{"formula": "amorphous InGaZnO4", "case": "O atom (bonded to 2 Ga and 1 Zn; 2.91 Å from the defect) at an O vacancy holding two H (charge +2; as one H on metal and a hydroxyl; the missing O was bonded to 3 In and 1 Ga; nearest metals In at 2.1 Å, In at 2.2 Å, Ga at 2.3 Å, In at 2.4 Å and Ga at 3.4 Å)", "xc": "HSE06 on r2SCAN geometries", "remark": "such values missed their lab check; a learned potential made the glass", "quadrupole coupling C_Q of ¹⁷O [MHz]": 5.58}